crystal	space group	case	method	remark	result
CuSO₄	-	2D slab	SOGGA	-	VBM depth below vacuum 7.04 eV
tavorite-type FeSO₄F	C2/c, #15	Mn-on-Fe substitution, sublattice concentration 1/4	r2SCAN	not the ground state	net spin magnetisation per cell 19 μ_B; largest local spin magnetic moment μ_spin 4.142 μ_B
NbW₄Mo₅	P4/mmm, #123	(101) face, 9.3 Å thin film	PBEsol	-	surface energy γ 3.79 J m-2
Sc2PdSi2	-	(100) film, about 13 Å thick (on the ordered crystal's own axes), with Zr for the outermost Sc	r2SCAN	-	electronic density of states near the Fermi level (within about 0.2 eV) 0.481 states/eV per atom
Au₇In₂Ga₂	C2/m, #12	-	PBEsol	-	electronic density of states near the Fermi level (within about 0.4 eV) 0.284 states/eV per atom; GH 19.48 GPa; Hill-averaged Young's modulus 54.96 GPa; Poisson's ratio from the Hill-averaged bulk and shear moduli 0.411; polycrystalline P-wave velocity 3.072 km s⁻¹; shear sound speed (polycrystalline) 1.197 km s⁻¹
Nb₃Mo₄	R-3, #148	Ta-on-Nb substitution, 16.7% Ta substitution	HSE06	-	electronic density of states near the Fermi level (within about 0.4 eV) 0.517 states/eV per atom
GaCl	C2/m	-	HSE06+D3	-	calculated min. direct gap 1.467 eV
La₂AgCu₃As₄	P-4m2, #115	neutral missing As atom (site 3 of 3), supercell of 30 atoms	HSE06	-	electronic density of states near the Fermi level (within about 0.4 eV) 0.209 states/eV per atom
Sc₃GaO₆	R-3, #148	Cd-on-Sc substitution, sublattice concentration 1/12	TM	-	calculated max. energy gap near EF 4.112 eV; calculated energy separation between the highest filled and lowest empty states 0.061 eV
LaVN₂	P3₁21, #152	(10-10) face, 6.4 Å thin film	r2SCAN	-	magnetic moment per atom 0.37 μB/atom
IrRh₄	R-3m, #166	(10-11) face, 6.9 Å thin film	PBEsol	-	vacuum work function 4.99 eV
Hf₂VC₃	I4/mmm, #139	(001) face, 13.3 Å thin film	SCAN+rVV10	-	electronic density of states near the Fermi level (within about 0.2 eV) 0.286 states/eV per atom